When the (0 0 1) surface plane of RbCuTe₃ in No. 15 (3.8 Å thin film) is calculated with r2SCAN+SOC, the surface energy per unit area is 0.23 J m⁻².

We ran LDA on the (001) surface of InAlSe2 in C2/c (9.8 Å film) (remark: doubtful: it includes the strain energy of another functional's geometry) and found that its surface energy per unit area is 0.54 J m⁻².

When the (1 1 0) surface plane of Rb₂TcCl₂I₄ in No. 12 (12.2 Å thin film) is calculated with r2SCAN+SOC (remark: doubtful: it includes the strain energy of another functional's geometry), the surface energy per unit area is 0.07 J m⁻².

We ran r2SCAN on the (1 1 0) surface plane of LiTaRuSi in No. 216 (6.4 Å thin film) and found that its surface energy per unit area is 2.29 J m⁻².